First-principles data

r²SCAN predicts that the lead mercury neptunium oxide Pb2HgNpO6 in R3 has a nearest neighbours (Np–O) of 2.07 Å, a nearest neighbours (Hg–O) of 2.30 Å and a nearest neighbours (Pb–O) of 2.55 Å.

r²SCAN gives BaMg2Ti2O7 in Imm2 a nearest neighbours (Ti–O) of 1.80 Å, a nearest neighbours (Mg–O) of 2.02 Å and a nearest neighbours (Ba–O) of 2.79 Å.

r²SCAN predicts that intermetallic Ti5WIn2 in I4/mmm has a nearest neighbours (Ti–Ti) of 2.76 Å, a nearest neighbours (Ti–W) of 2.76 Å and a nearest neighbours (Ti–In) of 2.93 Å.

r²SCAN+rVV10 gives the cesium indium bromide CsIn3Br8 in P-3m1 a nearest neighbours (In–Br) of 2.50 Å and a nearest neighbours (Cs–Br) of 3.65 Å.

r²SCAN+U+rVV10 gives C6H18Mn2O16 in P-1 a nearest neighbours (H–O) of 0.97 Å, a nearest neighbours (H–C) of 1.09 Å, a nearest neighbours (C–O) of 1.24 Å and a nearest neighbours (Mn–O) of 2.14 Å.

r²SCAN+rVV10 predicts that the cesium copper gold sulfide CsCu2AuS2 in C2/m has a nearest neighbours (Cu–S) of 2.16 Å, a nearest neighbours (Au–S) of 2.35 Å and a nearest neighbours (Cs–S) of 3.52 Å.

r²SCAN+rVV10 gives Y6Ge2AsTe3 in C2/m a nearest neighbours (Y–Ge) of 2.85 Å, a nearest neighbours (Y–As) of 2.90 Å and a nearest neighbours (Y–Te) of 3.13 Å.

r²SCAN+rVV10 gives the thallium neptunium telluride Tl4NpTe4 in C2/m a nearest neighbours (Np–Te) of 3.02 Å and a nearest neighbours (Tl–Te) of 3.17 Å.

r²SCAN+rVV10 predicts that AgPbOBr in P4/nmm has a nearest neighbours (Pb–O) of 2.30 Å and a nearest neighbours (Ag–Br) of 2.79 Å.

r²SCAN predicts that the yttrium ruthenium hydride YRuH5 in Immm has a nearest neighbours (Ru–H) of 1.68 Å and a nearest neighbours (Y–H) of 2.42 Å.

r²SCAN+rVV10 predicts that the rubidium niobium bromide RbNb4Br11 in Pmma has a nearest neighbours (Nb–Br) of 2.55 Å and a nearest neighbours (Rb–Br) of 3.59 Å.

r²SCAN gives ordered Sr0.875Ca0.125 in P-6m2 a nearest neighbours (Sr–Sr) of 4.22 Å and a nearest neighbours (Sr–Ca) of 4.24 Å.

r²SCAN+rVV10 gives Ba2Ca2Sb2F in I4/mmm a nearest neighbours (Ca–F) of 2.43 Å, a nearest neighbours (Ba–F) of 3.25 Å and a nearest neighbours (Ca–Sb) of 3.26 Å.

r²SCAN+rVV10 predicts that the francium rubidium copper telluride FrRbCu2Te2 in Cm has a nearest neighbours (Cu–Cu) of 2.51 Å, a nearest neighbours (Cu–Te) of 2.57 Å, a nearest neighbours (Rb–Cu) of 3.36 Å and a nearest neighbours (Fr–Cu) of 3.37 Å.

r²SCAN+U predicts that the cobalt manganese oxide CoMnO4 in P-1 has a nearest neighbours (Co–O) of 1.82 Å and a nearest neighbours (Mn–O) of 1.87 Å.

r²SCAN predicts that BaSr10Ca2 in Fmmm has a nearest neighbours (Ca–Ca) of 3.88 Å, a nearest neighbours (Sr–Sr) of 3.88 Å, a nearest neighbours (Sr–Ca) of 3.98 Å and a nearest neighbours (Ba–Sr) of 4.89 Å.

r²SCAN+rVV10 gives CsVH2Br8 in P-1 a nearest neighbours (H–Br) of 1.46 Å, a nearest neighbours (V–Br) of 2.41 Å and a nearest neighbours (Cs–Br) of 3.71 Å.

r²SCAN predicts that intermetallic SrAu6Bi2 in Immm has a nearest neighbours (Au–Au) of 2.69 Å, a nearest neighbours (Au–Bi) of 2.87 Å and a nearest neighbours (Sr–Au) of 3.12 Å.

r²SCAN gives YPt7Bi2P2 in I4/mmm a nearest neighbours (Pt–P) of 2.27 Å, a nearest neighbours (Pt–Bi) of 2.82 Å and a nearest neighbours (Y–Pt) of 2.82 Å.

r²SCAN+rVV10 gives Au2SeCl2 in P-1 a nearest neighbours (Au–Cl) of 2.37 Å and a nearest neighbours (Au–Se) of 2.43 Å.

r²SCAN gives intermetallic Cu3AuZn2 in C2/c a nearest neighbours (Cu–Cu) of 2.38 Å, a nearest neighbours (Cu–Au) of 2.53 Å and a nearest neighbours (Zn–Zn) of 2.55 Å.

r²SCAN+rVV10 predicts that intermetallic Au3In2Bi2 in C2/m has a nearest neighbours (Au–Au) of 2.81 Å, a nearest neighbours (Au–In) of 2.81 Å and a nearest neighbours (Au–Bi) of 2.85 Å.

r²SCAN+rVV10 predicts that Rb2MgU2S6 in C2/m has a nearest neighbours (Mg–S) of 2.65 Å, a nearest neighbours (U–S) of 2.70 Å and a nearest neighbours (Rb–S) of 3.31 Å.

r²SCAN predicts that the nickel aluminum germanide Ni3Al15Ge4 in Im-3m has a nearest neighbours (Ni–Al) of 2.42 Å and a nearest neighbours (Al–Ge) of 2.56 Å.